Simulation summary

CH2OH adsorbed on Ru(0001) precovered with 1.3 (EtCp) per nm², 1.59 nm² cell by rev-vdW-DF2 (remark: this method missed its lab check on clean surfaces; the clean surface's cell may differ in width) -> ΔΔE_ads vs. clean surface (positive = weaker binding) 0.07 eV
NH3 on Rh(111) with 7.9 preadsorbed NH per nm², 1.01 nm² cell by rev-vdW-DF2 (remark: this method missed its lab check on clean surfaces; it binds differently on the clean surface) -> ΔΔE_ads vs. clean surface (positive = weaker binding) 0.82 eV
O-precovered Mo(110) (11.4 O per nm²) with adsorbed Mo(C6H6)2, 1.75 nm² cell by RPBE//rev-vdW-DF2 (remark: the same calculation in rev-vdW-DF2 missed its lab check on clean surfaces; includes a transfer of charge that depends on the cell, and is probably overstated; the layer has a lower arrangement that the search missed; it binds differently on the clean surface) -> ΔΔE_ads vs. clean surface (positive = weaker binding) -0.75 eV
Al(C2H5)3 adsorbed on Al-terminated θ-CuAl2(001) precovered with 2.2 dmap per nm², 1.83 nm² cell, dmap: 1-dimethylamino-2-propoxide by RPBE//rev-vdW-DF2 (remark: the same calculation in rev-vdW-DF2 missed its lab check on clean surfaces; the surface itself rearranges; it may split as it lands; the clean surface's cell may differ in width; it binds differently on the clean surface) -> ΔΔE_ads vs. clean surface (positive = weaker binding) 0.26 eV
SiF adsorbed on the Si-terminated C54-TiSi2(111) surface precovered with 17.6 Si atoms/nm², 1.36 nm² cell by RPBE//rev-vdW-DF2 (remark: the same calculation in rev-vdW-DF2 missed its lab check on clean surfaces; the surface itself rearranges; the layer rearranges into a lower form than its reference; an adsorbed state may be short-lived; the layer has a lower arrangement that the search missed; the search may have missed a lower arrangement of the layer) -> ΔΔE_ads vs. clean surface (positive = weaker binding) -0.49 eV
CoCp adsorbed on Si-terminated CoSi2(111) precovered with 2.0 Co(Cp) per nm², 1.49 nm² cell by r2SCAN+rVV10//rev-vdW-DF2 (remark: the same calculation in rev-vdW-DF2 missed its lab check on clean surfaces; the clean surface's cell may differ in width) -> ΔΔE_ads vs. clean surface (positive = weaker binding) 0.63 eV
Ir(MeCp) adsorbed on Ir(111) precovered with 5.0 O per nm², 1.61 nm² cell by r2SCAN+rVV10//rev-vdW-DF2 (remark: the same calculation in rev-vdW-DF2 missed its lab check on clean surfaces; the clean surface's cell may differ in width) -> ΔΔE_ads vs. clean surface (positive = weaker binding) 0.10 eV
N(CH3)2* on Si-terminated tetragonal MoSi2(112) precovered with 14.5 Si*/nm², 1.65 nm² cell by rev-vdW-DF2 (remark: this method missed its lab check on clean surfaces; the surface itself rearranges; the search may have missed a lower arrangement of the layer; the clean surface's cell may differ in width) -> ΔΔE_ads vs. clean surface (positive = weaker binding) -0.01 eV
Al(CH3)3 on Al/Ni-terminated NiAl(110) with preadsorbed acac (2.4 nm⁻²), 1.64 nm² cell, acac: acetylacetonate by rev-vdW-DF2 (remark: this method missed its lab check on clean surfaces; the clean surface's cell may differ in width) -> ΔΔE_ads vs. clean surface (positive = weaker binding) 0.35 eV
Co(CO)/CoSi(100) adsorption system (Co/Si-terminated, precovered with 13.7 Si atoms nm⁻²), 1.17 nm² cell by r2SCAN+rVV10//rev-vdW-DF2 (remark: the same calculation in rev-vdW-DF2 missed its lab check on clean surfaces; the energy of spin polarization is rev-vdW-DF2's; the slab's lower magnetic state isn't used) -> ΔΔE_ads vs. clean surface (positive = weaker binding) -1.21 eV